First-principles data

| Compound | Symmetry | System | Method | Remark | Result |
|---|---|---|---|---|---|
| AlAs | - | V_As-mediated P_As diffusion, -1 charge state | DFT-HSE06 | - | migration barrier (in all three dimensions) 2.59 eV; top of the highest hop in which the guest moves 2.59 eV |
| CdTe | - | O migration by the interstitial mechanism, zinc-blende, charge 0 | DFT-r2SCAN | this method missed its lab check | migration barrier (in all three dimensions) 0.93 eV |
| Al4SbAs3 | P-43m | Al migration by the interstitial mechanism, charge: 3, path: the easiest | r2SCAN+rVV10 on a learned potential's paths | - | migration barrier 0.79 eV |
| polar orthorhombic HfO2 | - | V_Hf-mediated Mg_Hf diffusion, -6 charge state | DFT-HSE06 | The guest and the vacancy have formal charges of one sign, so they may repel, and be kept together only by the definition | migration barrier (along [0 0 1]) 2.44 eV |
| orthorhombic AgCuS | Pnma | migration of the Ag interstitial, ion charge: 1, path: the easiest | HSE06 on a learned potential's paths | - | migration barrier 0.03 eV |
| bixbyite Y2O3 | - | migration of the In interstitial, +3 charge state | DFT-HSE06 | - | migration barrier (in all three dimensions) 1.46 eV |
| Ge | - | migration of the Mo interstitial, +1 charge state, unpaired electrons: 1 | DFT-r2SCAN | The search reached its limit of time before it had tried every likely hop, so a lower path is likelier than usual; The program warned of excitonic_instability at the lowest form or on the highest hop, so an electronic state may not be the lowest; If the spin changes on the way, to 3 unpaired electrons, the barrier in r2SCAN could be as low as 0.68 eV; If the spin changes on the way, to 5 unpaired electrons, the barrier in r2SCAN in the smaller cell could be as low as 0.83 eV | migration barrier (in all three dimensions) 1.00 eV |
| ordered ferroelectric HfZrO4 | - | migration of the Mg interstitial, +2 charge state | RPA+ on r2SCAN's orbitals | this method missed its lab check | migration barrier (along [1 0 0]) 2.33 eV |
| hexagonal YbPd2Al3 | P6/mmm | V_Al migration, path: the easiest | r2SCAN on a learned potential's paths | - | migration barrier 0.90 eV |
| orthorhombic Ca6Pd2Bi | Immm | V_Ca migration, path: the easiest | r2SCAN on a learned potential's paths | - | migration barrier 0.68 eV |
| double perovskite La2NiRuO6 | - | V_La migration, ion charge: 3, path: the easiest | r2SCAN+U on a learned potential's paths | - | migration barrier 2.41 eV |
| GaP | - | migration of the Sb interstitial, +1 charge state | DFT-r2SCAN | - | migration barrier (in all three dimensions) 1.25 eV |
| InGaAs2 | P-4m2 | Ca migration by the interstitial mechanism, ordered zinc-blende, charge +2 | DFT-r2SCAN | - | migration barrier (within the (0 0 1) plane) 1.24 eV; upper bound on the migration barrier (in all three dimensions) 1.38 eV |
| Al2O3 | - | F migration by the interstitial mechanism, corundum, charge -1 | DFT-r2SCAN | this method missed its lab check | migration barrier (in all three dimensions) 2.41 eV |
| ZnTe | - | migration of the O interstitial, neutral | DFT-r2SCAN | - | migration barrier (in all three dimensions) 0.88 eV |
| MgO | - | migration of the He interstitial, neutral | RPA+ on r2SCAN's orbitals | this method missed its lab check | migration barrier (in all three dimensions) 0.75 eV |